| compound | space group | method | remark | bulk modulus [GPa] |
|---|---|---|---|---|
| Fr2KI3 | P-3m1 | PBEsol | - | 11 |
| SrCaBi2O6 | R3 | MACE-MPA-0 (machine-learned potential) | doubtful: this method may have relaxed the cell to another structure than the given one | 100 |
| HfV2MoO6 | R3, rhombohedral | SevenNet-0 (machine-learned potential) | doubtful: it relaxed to a cell whose proportions differ from the given one's by over 8% | 133 |
| Ca2WSeO8 | P2/c, monoclinic | PET-OMat-S (machine-learned potential) | - | 74 |